Calculated properties

| Crystal | Symmetry | Functional | Remark | Result |
|---|---|---|---|---|
| Al<sub>2</sub>Mg<sub>5</sub>Ti | C222, #21 | PBEsol | - | mixing energy relative to Ti<sub>3</sub>Al and Mg<sub>3</sub>Al in the I4/mmm structure 72.59 meV per atom; Poisson's ratio (Voigt–Reuss–Hill average) 0.319; isotropic aggregate V<sub>P</sub> 5.927 km/s; polycrystalline shear wave velocity 3.057 km/s; Debye characteristic temperature from elastic data 378.6 K |
| Mg2TiAl | F222 | RPA@PBEsol | doubtful: it includes the strain energy of another functional's geometry | mixing energy relative to Ti<sub>3</sub>Al and Mg<sub>3</sub>Al in the I4/mmm structure 120.8 meV per atom |